DFT results

1. Ag2 O13 S4 [C2, No. 5]: r²SCAN+rVV10 ΔH_f -1.10 eV/atom